formula & space group & theory & result \\
\hline
lithium hexafluoroarsenate & R-3, no. 148 & HSE06 & theoretical minimum direct band gap 8.39 eV; theoretical fundamental gap including spin–orbit effects 8.38 eV \\
CaB3O5(OH) & Pna21 & HSE06 & theoretical minimum direct band gap 7.60 eV; theoretical fundamental gap including spin–orbit effects 7.55 eV \\
Na3Cr3TiS8 & R-3m, no. 166 & HSE06 & theoretical minimum direct band gap 1.78 eV \\
strontium selenite & P1, no. 1 & HSE06 & theoretical minimum direct band gap 5.81 eV; theoretical fundamental gap including spin–orbit effects 5.79 eV \\
La3SbSe6 & Cmc2_1, no. 36 & HSE06 & theoretical minimum direct band gap 1.74 eV; theoretical fundamental gap including spin–orbit effects 1.65 eV; theoretical smallest same-k valence-to-conduction gap with SOC 1.70 eV \\
Na2Tl3PuO6 & C2/m, no. 12 & HSE06 & theoretical minimum direct band gap 1.99 eV \\
RbSn2(AsO4)3 & R-3c & HSE06 & theoretical minimum direct band gap 4.22 eV; theoretical fundamental gap including spin–orbit effects 4.22 eV; theoretical smallest same-k valence-to-conduction gap with SOC 4.22 eV \\
Ag3PdF7 & Cm, no. 8 & HSE06 & theoretical minimum direct band gap 1.80 eV; theoretical fundamental gap including spin–orbit effects 1.74 eV \\